First-principles data

Ba$_{3}$B$_{2}$N$_{4}$ (barium nitridoborate) in P2$_{1}$2$_{1}$2$_{1}$ was studied in GGA-PBEsol (remark: doubtful), where its average electron effective mass equals 2.16 m_0. OsSbS in P2$_{1}$/c (uniaxial strain ∥ [100]: +3%) was studied in DFT-LDA, where its average electron effective mass equals 0.71 m_0. Within r²SCAN, TiSi$_{3}$O$_{8}$ in P3 (remark: doubtful) is found to have an average electron effective mass of 4.59 m_0. Within GGA-PBE, HfGeSi2N4O2 in P1 (remark: doubtful) is found to have an average electron effective mass of 0.51 m_0. Within r²SCAN, GeSi7C8 in P3m1 (-2.25% uniaxial strain along [0001], other dimensions held) is found to have an average electron effective mass of 0.34 m_0. ordered Y$_{3}$Sc$_{0.5}$In$_{0.5}$N$_{4}$ in C2/m was studied in GGA-PBE, where its average electron effective mass equals 0.26 m_0. demicheleite-(Br) (bismuth sulfobromide) (uniaxial ε_[010] = +3.6%, ε$_{⊥}$ = 0) was studied in r2SCAN+rVV10, where its average electron effective mass equals 0.44 m_0. Within GGA-PBEsol, Zn$_{6}$SeTe$_{5}$ in P3m1 is found to have an average electron effective mass of 0.10 m_0.